a-HfO2 (6.7 OH/nm²), reaction [C2H5O]* + Hf(MeCp)2Me(OMe) → Me* + [C2H5O]Hf(MeCp)2(OMe) (Hf(MeCp)2Me(OMe) = methoxo(methyl)bis(methylcyclopentadienyl)hafnium) at a full inhibitor layer of ethanol (bound by EtOH + OH* → C2H5O* + H2O; 5.9 per nm²), surface cell area 1.19 nm², p = 10 Pa / transition-state theory on optB88-vdW//r2SCAN+rVV10 (remark: not checked against measurements; a higher saddle may lie on the way; one patch of a glass that a learned potential made; with estimated vibrations) / log10 of the site-normalised net rate (s⁻¹) at 150 °C, parallel reactions not considered: -34.5 / log10 of the site-normalised net rate (s⁻¹) at 250 °C, parallel reactions not considered: -28.7 / log10 of the site-normalised net rate (s⁻¹) at 350 °C, parallel reactions not considered: -24.7
pristine Ru(0001), reaction HfCp(NMe2)3 → C11H22HfN3* + H* (by C-H scission; HfCp(NMe2)3 = (cyclopentadienyl)tris(dimethylamido)hafnium) at a full inhibitor layer of octylphosphonic acid (bound by OctPO3H2 → PC8H18O3* + ½ H2; 5.7 per nm²), surface cell area 1.57 nm², p = 10 Pa / transition-state theory on r2SCAN+rVV10 (remark: not checked against measurements; a structure isn't fully relaxed; a surface atom is drawn up, over an unknown barrier; from a constrained structure, not a true saddle; the final products' energy is unknown; with estimated vibrations) / log10 of the site-normalised net rate (s⁻¹) at 150 °C, parallel reactions not considered: -107.1 / log10 of the site-normalised net rate (s⁻¹) at 250 °C, parallel reactions not considered: -88.0 / log10 of the site-normalised net rate (s⁻¹) at 350 °C, parallel reactions not considered: -74.9
amorphous SiO2 with 4.1 OH per nm², carrying the product of O-H* + Mo(MeCp)(CO)2(NO) → O-Mo(CO)2(NO)* + MeCpH, reaction Mo(CO)2(NO)* + H2 → MoH(CO)2(NO)* + H* (with that H on an atom that held the fragment), 1.45 nm² cell, gas at 10 Pa / transition-state theory on HSE06-D3(BJ)//r2SCAN+rVV10 (remark: not checked against measurements; one patch of a glass that a learned potential made; the product can fall back, so it assumes a further step that takes 1 s; the slab has a lower form; with estimated vibrations) / log10 of the site-normalised net rate (s⁻¹) at 150 °C, parallel reactions not considered: -17.2 / log10 of the site-normalised net rate (s⁻¹) at 250 °C, parallel reactions not considered: -16.0 / log10 of the site-normalised net rate (s⁻¹) at 350 °C, parallel reactions not considered: -15.2 / log10 of the site-normalised net rate (s⁻¹) at 450 °C, parallel reactions not considered: -14.6
pristine W(110), reaction [C6H5N]H* + SiH3(NiPr2) → [C6H5N]SiH3* + HNiPr2 (SiH3(NiPr2) = (diisopropylamino)silane) at a full inhibitor layer of aniline (bound by aniline → C6H6N* + ½ H2; 2.7 per nm²), surface cell area 1.48 nm², p = 10 Pa / transition-state theory on r2SCAN+rVV10 (remark: not checked against measurements; an unconfirmed saddle; other bonds change too; the true top may be higher; with estimated vibrations) / log10 of the site-normalised net rate (s⁻¹) at 150 °C, parallel reactions not considered: 4.3 / log10 of the site-normalised net rate (s⁻¹) at 250 °C, parallel reactions not considered: 4.3 / log10 of the site-normalised net rate (s⁻¹) at 350 °C, parallel reactions not considered: 4.3
bare Rh(111), reaction MoO2Cl2 → MoOCl2* + O* at a full inhibitor layer of (dimethylamino)trimethylsilane (bound by SiMe3(NMe2) → SiC5H14N* + ½ H2; 2.0 per nm²), 0.99 nm² cell, gas at 10 Pa / transition-state theory on rev-vdW-DF2//r2SCAN+rVV10 (remark: not checked against measurements; its electronic state is in doubt; r2SCAN+rVV10's magnetism here may be an artefact; the inhibitors move aside, over an unknown barrier; the product can fall back, so it assumes a further step that takes 1 s; with estimated vibrations) / log10 of the site-normalised net rate (s⁻¹) at 250 °C, parallel reactions not considered: -3.9 / log10 of the site-normalised net rate (s⁻¹) at 400 °C, parallel reactions not considered: -4.5 / log10 of the site-normalised net rate (s⁻¹) at 550 °C, parallel reactions not considered: -6.0
pristine Cu(111), reaction AlHMe2 → AlMe2* + H* (AlHMe2 = hydridodimethylaluminium) at a full inhibitor layer of aniline (bound by aniline → C6H6N* + ½ H2; 5.4 per nm²), surface cell area 1.48 nm², p = 10 Pa / transition-state theory on rev-vdW-DF2//r2SCAN+rVV10 (remark: not checked against measurements; a lower path may exist; an inhibitor lifts off the surface, over an unknown barrier; assumes that the H is carried off; from a constrained structure, not a true saddle; includes a rearrangement of the surface; other bonds change too; the inhibitors move aside, over an unknown barrier; the top may be a constrained point on the way into the layer; with estimated vibrations) / log10 of the site-normalised net rate (s⁻¹) at 150 °C, parallel reactions not considered: -2.2 / log10 of the site-normalised net rate (s⁻¹) at 250 °C, parallel reactions not considered: -1.5 / log10 of the site-normalised net rate (s⁻¹) at 350 °C, parallel reactions not considered: -1.0
TiN(111) with θ(O) = 1 at the next N sites and θ(H) = 1/3 on top of the O, reaction C6H11O* + H* → C6H12O at a full inhibitor layer of 3-hexyne (bound by hexyne + H* → C6H11*; 3.1 per nm²), 1.62 nm² surface unit cell / transition-state theory on optB88-vdW//r2SCAN+rVV10 (remark: r2SCAN+rVV10 missed its lab check on layers' densities and losses; the loss may only thin the layer) / log10 of the site-normalised net rate (s⁻¹) at 150 °C, parallel reactions not considered: -10.9 / log10 of the site-normalised net rate (s⁻¹) at 250 °C, parallel reactions not considered: -5.1 / log10 of the site-normalised net rate (s⁻¹) at 350 °C, parallel reactions not considered: -1.2 / log10 of the site-normalised net rate (s⁻¹) at 450 °C, parallel reactions not considered: 1.4
amorphous Si3N4 with 4.3 NH2 and 4.3 NH per nm², reaction Mo(CO)6 → Mo(CO)5* + CO at a full inhibitor layer of octylphosphonic acid (bound by OctPO3H2 + NH2* → PC8H18O3* + NH3; 4.3 per nm²), 1.16 nm² cell, gas at 10 Pa / transition-state theory on rev-vdW-DF2//r2SCAN+rVV10 (remark: not checked against measurements; from a constrained structure, not a true saddle; its edge-sharing tetrahedra may be unusually reactive; one patch of a glass that a learned potential made; other bonds change too; the final products' energy is unknown; the slab has a lower form; with estimated vibrations) / log10 of the site-normalised net rate (s⁻¹) at 150 °C, parallel reactions not considered: -103.0 / log10 of the site-normalised net rate (s⁻¹) at 250 °C, parallel reactions not considered: -83.4 / log10 of the site-normalised net rate (s⁻¹) at 350 °C, parallel reactions not considered: -70.1